Simulation summary

Calculations on a vacancy–vacancy defect pair (Vac(P)–Vac(Ga)) in GaP (charge -3, spin 1/2, about Cs symmetry, nucleus: Ga with 3 P at 2.39 to 2.41 Å, with the most spin) with PBEsol on HSE06 geometries yield a spin density integrated over the atom's Voronoi cell of 0.347 electrons. Calculations on the gas-phase reaction BCpMe2 → BCpMe + Me with a collision-limit estimate on CCSD(T)//PBE0-D3(BJ) (remark: not checked against measurements) yield a log10(k∞,max/s⁻¹) at 200 °C of -26.3, a log10(k∞,max/s⁻¹) at 300 °C of -18.5 and a log10(k∞,max/s⁻¹) at 400 °C of -13.0. With r²SCAN+rVV10, we obtain for a 4-atom W cluster on Ru(0001) (unreacted with the surface) (remark: this method missed its lab check) an energy of the heaped or upright form less the flat-lying form of 0.60 eV. Calculations on cleavage on the (110) plane of IrAl (Pm-3m) (cleavage across an interplanar gap of 2.12 Å, exposing Ir and Al atoms on each side) with r2SCAN meta-GGA (remark: not checked against measurements) yield a relaxed work of separation W_sep in the 1×1 surface cell (both surfaces combined) of 3.95 J/m2, a rigid decohesion energy (sum over both surfaces, no relaxation) of 4.43 J/m2, an ideal cleavage strength (rigid separation) of 33.1 GPa, an opening displacement at peak traction of 0.45 Å and an unrelaxed work of separation per bond broken of 0.44 eV. Calculations on single Cr atom on suspended 1H-MoS2 monolayer with a 21.8° 5-7 tilt grain boundary having Mo-Mo bonds with r²SCAN+rVV10 (remark: not checked against measurements; assumes that the spin changes freely; leaving the opening costs more) yield an activation energy for penetration of the sheet from the site where it lands of 0.93 eV. Calculations on the gas-phase ion-pair formation e⁻ + HfCp(NMe2)2 → HfCp(NMe2)⁺ (rearranged) + NMe2⁻ + e⁻ with ωB97M-V//ωB97X-D3(BJ) (remark: not checked against measurements) yield a reaction threshold energy from thermochemistry at 0 K of 8.95 eV. With HSE06 ΔSCF on r²SCAN+rVV10 geometries, we obtain for a surface N atom (bonded to 3 Si; 2.4 Å below the surface's top heavy atom; one of 12 alike) of Si3N4(10-10) (β phase, NH2: 4.5 nm⁻², NH: 4.5 nm⁻²) (remark: its lab check passed, but had no case like this) a N 1s core ionization energy (vacuum-level reference, calibrated using one measured peak) of 401.55 eV and a N 1s BE shift from the substrate signal of 0.15 eV. With transition-state theory on HSE06-D3(BJ)//r²SCAN+rVV10, we obtain for the reaction H* + H* → H2(g) (recombinative desorption) at two neighbouring top atoms (Ga-H and Ga-H) on H-covered GaN(0001), strained by +1.5% in its plane (H on three top atoms in four, 1.08 nm² cell) (remark: r2SCAN+rVV10 missed its lab check on barriers) a lg(k/s⁻¹) at 700 °C of 1.3, a lg(k/s⁻¹) at 900 °C of 3.7 and a lg(k/s⁻¹) at 1100 °C of 5.4. Calculations on a surface Ti atom (bonded to 8 Si, and to N of the adsorbate; level with the adsorbate-free surface's top heavy atom) beside intact adsorbed pyrrole on bare TiSi2 (001) substrate (C54 phase) (adsorbed at a surface density of 0.64 × 10¹⁴ per cm²) with r²SCAN ΔSCF on r²SCAN+rVV10 geometries (remark: its lab check passed, but had no case like this; the thin slab distorts; the surface is metastable, as it has a lower form; its calibration, in a metal, may not carry over) yield a Ti 2p3/2 core-electron binding energy (CEBE) from EF on a scale anchored to one measured line of 453.91 eV. With r²SCAN on r²SCAN+rVV10 geometries, we obtain for the reaction Si-F + HF → Si-F + HF of one molecule with one Si-F bond in fluorosilicate glass (SiOF) with 7% F (modelled as Si36F8O68) (at one 1.58 Å bond picked as typical, with the attacked Si bonded to F at 1.58, O at 1.60, O at 1.60 and O at 1.61 Å, and the leaving F to 1 Si) (remark: the same calculation in r2SCAN+rVV10 missed its lab check on reaction energies; the glass is a bond-switching model; an exchange, so it measures only a rearrangement of the glass) a ΔE_rxn (vs. free molecule + empty glass, by-product removed to the gas phase, negative = favourable) of 0.00 eV. Calculations on the intermediate in the aqueous oxidation of the Si-Si bond of SiHF2-SiH3 (a cluster model of silicon) by peracetic acid (3 further explicit waters, etchant at 1 mol/L, multistep oxidation; at this point: adduct) with B3LYP-D4/C-PCM yield a r(Si–Si_leaving) of 2.356 Å, a new Si–O bond length of 1.883 Å and an angle between the newly formed bond and the leaving-group bond of 93 °. With scalar-relativistic Hartree-Fock, we obtain for the As–La pair (neutral atoms, isolated) (state: lowest found, energy reference: free atoms) (remark: not checked against measurements) an interaction energy at a separation of 0.7 Å of 893.8 eV, an interaction energy at a separation of 0.8 Å of 540.7 eV, an interaction energy at a separation of 0.9 Å of 338.8 eV, an interaction energy at a separation of 1 Å of 222.5 eV, an interaction energy at a separation of 1.1 Å of 151.0 eV and an interaction energy at a separation of 1.2 Å of 103.8 eV.